Calculated properties

copper indium sulfide in P3m1, #156
functional: DFT (PBEsol)
remark: doubtful: it includes the strain energy of another functional's geometry
relative energy E_rel (reference: I4̄2d structure): 75.00 meV atom⁻¹

GeS2 in P42/nmc
functional: PET-MAD-S 1.6 (machine-learned potential)
remark: doubtful: it includes the strain energy of another functional's geometry
relative energy E_rel (reference: I4̄2d structure): 28.27 meV atom⁻¹